First-principles data

MoO2F2* on O-precovered Mo(110), 10.7 O nm⁻² (surface cell area 1.12 nm²) was studied in rev-vdW-DF2 (remark: the layer rearranges into a higher form than its reference, and a lower one may exist; the layer has a lower arrangement that the search missed), where its d_min(Mo_ads-Mo_surf) equals 2.73 Å, its shortest adsorbate-to-substrate O–Mo bond distance equals 2.04 Å, its length of the longest Mo-F bond within the adsorbed species equals 1.86 Å and its length of the longest Mo-O bond within the adsorbed species equals 2.13 Å.